Simulation summary

1. PtTiO4 [I4_1md]: BEEF-vdW computed direct band gap 0.772 eV